Computed values

| Crystal | Symmetry | System | Theory | Remark | Result |
|---|---|---|---|---|---|
| free-standing Hf0.5Zr0.5O2 slab (parent phase: monoclinic P21/c, orientation: (100), cation layers: 6) | - | Hf and Zr in alternate planes, with 2 HCl taken up on each face per 27 Å² cell | one-shot HSE06 on r2SCAN+rVV10 orbitals and geometries | this method missed its lab check; sensitive to the arrangement of H; the k-mesh can miss a band edge | bulk-referenced ionization potential (average of the two surfaces) 9.36 eV |
| interstitial Na in amorphous SiO2 | - | Fermi level at mid-gap | PBEsol on r2SCAN geometries | not checked against measurements; a learned potential made the glass | ground-state charge state 1 e |
| one Li atom on substrate-free monolayer 1H-MoSe2 with a Mo-centred vacancy including three of its first-shell Se atoms (cut from the top face) | - | where it lands from above | r2SCAN+rVV10 | - | q_Bader(Li) 0.88 e; local magnetic moment on the Li atom from Hirshfeld partitioning 0.02 Bohr magnetons; total magnetisation 1 Bohr magnetons; shortest Li–Se interatomic distance 2.44 angstrom; shortest Li–Mo interatomic distance 2.80 angstrom |
| Rh2Al9 | No. 14 | r2SCAN structure, axes a < b < c | LAK + Boltzmann transport with a constant mean free path | not checked against measurements | orbital MR (B ⊥ I, Bλ = 100 T nm, three-axis average) 3.8 %; orbital MR (B ⊥ I, Bλ = 1000 T nm, three-axis average) 72 %; longitudinal Lorentz-force magnetoresistance Δρ/ρ0 (three-axis mean, B × mean free path = 100 T nm) 2.4 %; longitudinal Lorentz-force magnetoresistance Δρ/ρ0 (three-axis mean, B × mean free path = 1000 T nm) 37 % |
| diamond cubic Si | Fd-3m | Au on Si's site next to N on Si's site, charge 0, spin 1, about C3v symmetry, nucleus: Si with 4 Si at 2.34 to 2.36 Å, 3.82 Å from the atom with the most spin, mean of 3 alike | HSE06 | the ground state is unsure; the isotropic part lacks core polarization | weakest principal silicon-29 hyperfine coupling 2.68 MHz; ²⁹Si A-tensor principal component of second-largest magnitude 3.35 MHz; ²⁹Si principal hyperfine coupling constant of largest magnitude 4.13 MHz |
| reactant complex of the gas-phase protolysis Rh(acac)(cod) + N2H4 → Rh(NH2NH)(cod) + Hacac | - | singlet; Hacac: acetylacetone (enol), acac: acetylacetonate, cod: 1,5-cyclooctadiene | PBE0-D3(BJ)//ωB97X-D3(BJ) | not checked against measurements | enthalpy relative to the separated reactants at 298 K -26.2 kJ mol⁻¹ |
| sphalerite-type GaN with Zn and Nb occupying 8.33% and 4.17% of the cation sublattice, respectively | - | stress-free, one quasi-random Ga42Zn4Nb2N48 cell | r2SCAN+rVV10 | - | effective coordination number (ECN) of Ga 3.9; mean bond length at Ga sites 1.944 angstrom; effective coordination number (ECN) of Nb 4.0; mean bond length at Nb sites 1.948 angstrom; effective coordination number (ECN) of Zn 3.9; mean bond length at Zn sites 2.016 angstrom |
| beta-Ga2O3 | C2/m | vacancy of Ga, on the Ga site with 4 O neighbours at a mean 1.84 Å, net spin 2 μB at charge +1 and 1 μB at charge 0 | HISS | the same atoms are lower as another defect; one charge is never the lowest (negative U); such values missed their lab check | luminescence band width at 0 K for capture of an electron by the defect with charge +1 0.55 eV |
| the reaction Ti(CH3CH(CH2)CH3)Br3* → TiBr3* + CH3CH(CH2)CH3* on Al-terminated γ-TiAl(110) | - | - | rev-vdW-DF2 | - | d(Ti–C) at the transition state for the bond being cleaved 3.31 angstrom; magnitude of the TS imaginary frequency with the slab atoms held fixed 17 1/cm; net charge on the adsorbate at the saddle point (Bader partitioning) -1.68 e; ZPE difference between transition state and initial state -0.01 eV |
| Sc + La system (two neutral atoms in free space) | - | lowest electronic state found, classical scattering by the repulsive part of the potential, by centre-of-mass energy | scalar-relativistic LDA | not checked against measurements | momentum-transfer cross section at 100 eV 4.56 Å²; momentum-transfer cross section at 300 eV 2.81 Å²; momentum-transfer cross section at 1000 eV 1.45 Å²; momentum-transfer cross section at 3000 eV 0.749 Å² |
| CCCHCHO adsorbed on Cu(111) | - | - | RPBE//rev-vdW-DF2 | the same calculation in rev-vdW-DF2 missed its lab check | ΔE_form with CH4, H2O and H2 gases as the energy reference 8.01 eV |
| Cu3Pd | No. 221 | glide on (111) with slip vector 1/2[1-10], between atomic planes 2.12 Å apart | RPBE on r2SCAN geometries | not checked against measurements | unstable stacking-fault energy, relaxed only along the normal 482 mJ/m²; GSFE at full slip (normal relaxation only) 33.3 mJ/m² |